Computed values

a bilayer of α-In2Se3-type In2S3 (fourfold side up) on α-In2Se3-type In2S3 (fourfold side down) midway between AbBcA BaCcB and AbBcA CbAaC stacking, sites lettered from the bottom, anions in capitals, doped by two symmetric gates, carriers at 300 K, atoms held fixed | r2SCAN+rVV10 (remark: not checked against measurements) | electronic free energy relative to AbBcA BaCcB stacking with 3×10¹³ holes per cm² 21.29 meV per unit cell | electronic free energy relative to AbBcA BaCcB stacking with 1×10¹³ holes per cm² 21.49 meV per unit cell | electronic free energy relative to AbBcA BaCcB stacking with 0.3×10¹³ holes per cm² 21.49 meV per unit cell | electronic free energy relative to AbBcA BaCcB stacking with no carriers 21.48 meV per unit cell | electronic free energy relative to AbBcA BaCcB stacking with 0.3×10¹³ electrons per cm² 21.49 meV per unit cell | electronic free energy relative to AbBcA BaCcB stacking with 1×10¹³ electrons per cm² 21.48 meV per unit cell